Calculated properties

| compound | space group | case | method | result |
|---|---|---|---|---|
| CoFeNi(100) surface | C2/m | 11.9 Å thick | LDA | electron work function 5.40 eV |
| Cd3Mg3S5Se3Zn2 | Cm | - | PET-MAD-S 1.6 (machine-learned potential) | cell volume per atom 24.1 Å³ per atom |